{"formula": "CaAg2", "sg": "Imma", "xc": "DFT-PBEsol", "remark": "not checked against measurements", "G/A (ballistic) across (001) [×10¹⁵ S/m²]": 0.481, "G/A (ballistic) across (100) [×10¹⁵ S/m²]": 0.559, "G/A (ballistic) across (010) [×10¹⁵ S/m²]": 0.423, "G/A (ballistic) across (110) [×10¹⁵ S/m²]": 0.553, "G/A (ballistic) across (101) [×10¹⁵ S/m²]": 0.550, "G/A (ballistic) across (011) [×10¹⁵ S/m²]": 0.450}
{"formula": "HfOsGe", "sg": "P-62m", "xc": "LAK", "remark": "not checked against measurements; the lattice has imaginary phonons at 295 K in one or more functionals", "G/A (ballistic) across (0001) [×10¹⁵ S/m²]": 0.752, "G/A (ballistic) across (10-10) [×10¹⁵ S/m²]": 0.232, "G/A (ballistic) across (11-20) [×10¹⁵ S/m²]": 0.232, "G/A (ballistic) across (10-11) [×10¹⁵ S/m²]": 0.655, "ballistic conductance per area, mean over all planes [×10¹⁵ S/m²]": 0.467}